DD-PBE0 on HSE06 geometries predicts that Ga at the Al position in corundum (Al₂O₃) (charge +1, spin 1/2, about C1 symmetry, nucleus: Al with 6 O at 1.83 to 2.03 Å, 2.03 Å from the atom with the most spin) has an e²qQ/h of ²⁷Al of 3.86 MHz and a site spin magnetisation (Voronoi-cell integration) of -0.005 electrons.
PBEsol on HSE06 geometries gives a vacancy on the N sublattice in wurtzite AlN (space group P6₃mc, No. 186) (charge +2, spin 1/2, about C3v symmetry, nucleus: Al with 4 N at 1.87 to 1.92 Å, 2.97 Å from the atom with the most spin, mean of 6 alike) (remark: the sign means little, as η is near 1) an e²qQ/h of ²⁷Al of 3.10 MHz.